Heusler ScAu₂In | r2SCAN | number of electrons in occupied 3d states per Sc atom: 1.9 | DOS-weighted average of E − EF over occupied Sc 3d states: -2.48 eV | number of electrons in occupied 5d states per Au atom: 9.6 | DOS-weighted average of E − EF over occupied Au 5d states: -5.06 eV | number of electrons in occupied 5s states per In atom: 1.3 | DOS-weighted average of E − EF over occupied In 5s states: -6.30 eV
tetragonal Ca₈As₅S (space group I4̄, no. 82) | r2SCAN+rVV10 | number of electrons in occupied 4s states per As atom: 1.8 | DOS-weighted average of E − EF over occupied As 4s states: -9.35 eV | number of electrons in occupied 4p states per As atom: 4.9 | DOS-weighted average of E − EF over occupied As 4p states: -1.20 eV | number of electrons in occupied 3p states per S atom: 5.4 | DOS-weighted average of E − EF over occupied S 3p states: -2.97 eV